DFT results

| compound | space group | system | method | result |
|---|---|---|---|---|
| copper metavanadate | P-1 | - | PBEsol | cell volume per atom 12.7 Å³ per atom |
| Zn3S2Se | P63mc | at 6 GPa | B3PW91 | calculated direct gap E_g,dir 3.461 eV |
| Ta7V | Pmmm | - | PBEsol+DMFT | maximum long-time d-shell magnetic moment in the paramagnetic phase 0.610 μ_B; largest unscreened (instantaneous) d-shell local moment 1.952 μ_B; mass enhancement factor 1.128 |
| CsLiSe | Cmcm | - | r²SCAN | hole effective mass (harmonic mean over directions) 1.360 m₀ |
| TaNb3Co4P4 | Pm | at p = 9 GPa | r²SCAN | electronic DOS in a window of about ±0.4 eV centered on the Fermi energy 0.652 states/eV per atom |
| PtAgCuAl | Pmmm | (001) in-plane biaxial strain of +1.6%, no out-of-plane cell relaxation | r²SCAN | average nearest-neighbor distance 2.680 angstrom; d_min(Ag–first shell) 2.680 angstrom; maximum distance from Ag to its first-shell neighbors 2.871 angstrom |
| CoTiVO4 | Cm | - | r²SCAN | formation energy per atom -2.42 eV atom⁻¹ |
| CuV2S6 | C2/m | - | rev-vdW-DF2 | crystal density 3.701 g/cm^3; average nearest-neighbor distance 2.249 angstrom; a 15.17 angstrom; lattice constant b 3.191 angstrom; length of lattice vector c 6.976 angstrom; lattice angle β of the conventional cell 108.0 deg |